Computed values

Calculations on one Zn adatom on free-standing monolayer 1T-PtSe₂ with one Pt vacancy (where it lands from below) with r2SCAN+rVV10 (remark: this method missed its lab check) yield a z coordinate relative to the sheet's mid-plane of -0.74 Å. With r2SCAN+rVV10, we obtain for one Hf atom on free-standing monolayer 1T-HfSe2 with one Se vacancy in the upper face (at the transition state for passing through) a z coordinate relative to the sheet's mid-plane of -1.30 Å, a Hf Bader charge of 1.52 e, a closest Hf–Se distance of 2.52 Å, a shortest Hf-Hf distance of 3.04 Å and a sheet distortion energy (E_dist) of 3.38 eV. With r2SCAN+rVV10, we obtain for Cs single atom on a free-standing 1H-WSe₂ monolayer with a single O-for-Se substitution in the top Se layer (at the transition state for passing through) a z coordinate relative to the sheet's mid-plane of -0.36 Å, a Cs Bader charge of 0.61 e, a μ_Cs (Hirshfeld) of 0.06 μB, a N↑ − N↓ of 1 μB, a closest Cs–O distance of 2.43 Å and a closest Cs–W distance of 2.52 Å. With r2SCAN+rVV10, we obtain for one lead atom on an unsupported InSe monolayer with one selenium vacancy on the upper side (at the transition state for passing through) a z coordinate relative to the sheet's mid-plane of -0.06 Å, a Pb Bader charge of 0.51 e, a μ_Pb (Hirshfeld) of 0.00 μB, a N↑ − N↓ of 0.0 μB, a closest Pb–In distance of 2.74 Å and a sheet distortion energy (E_dist) of 3.45 eV. With r2SCAN+rVV10, we obtain for single Zr atom on freestanding h-BN monolayer with a 21.8° tilt grain boundary of pentagon-heptagon (5-7) pairs containing N-N bonds (at the transition state for passing through) (remark: the highest hop lies on one face, not in the crossing) a z coordinate relative to the sheet's mid-plane of 1.84 Å, a Zr Bader charge of 0.73 e, a μ_Zr (Hirshfeld) of 1.80 μB, a N↑ − N↓ of 2 μB, a closest Zr–N distance of 2.13 Å and a closest Zr–B distance of 2.42 Å. With r2SCAN+rVV10, we obtain for one Ru adatom on free-standing monolayer h-BN with a Stone-Wales defect (at its deepest site) (remark: the atom heals the defect) a z coordinate relative to the sheet's mid-plane of 1.80 Å, a Ru Bader charge of 0.23 e, a μ_Ru (Hirshfeld) of 1.86 μB, a N↑ − N↓ of 2 μB, a closest Ru–B distance of 2.29 Å and a closest Ru–N distance of 2.35 Å. With r2SCAN+rVV10, we obtain for single Pb atom on freestanding monolayer 1H-WSe₂ with one W and three adjacent Se atoms removed from the upper face (where it lands from below) (remark: this method missed its lab check) a z coordinate relative to the sheet's mid-plane of -2.79 Å. With r2SCAN+rVV10, we obtain for Y single atom on a free-standing 1H-WS₂ monolayer with a single O-for-S substitution in the top S layer (where it lands from below) (remark: this method missed its lab check) a z coordinate relative to the sheet's mid-plane of -3.50 Å.